First-principles data

a-InGaZnO₄ cooled at a rate of 3 × 10¹² K/s, Ga atom (bonded to 4 O; 3.82 Å from the defect) at an O vacancy (charge +2; the missing O was bonded to 3 In; nearest metals In at 2.3 Å, In at 2.6 Å, In at 2.7 Å, Ga at 2.8 Å and Ga at 3.1 Å)
functional: LAK on r²SCAN geometries
remark: such values missed their lab check; a learned potential made the glass; the sign means little, as η is near 1
gallium-71 quadrupolar coupling C_Q: 14.7 MHz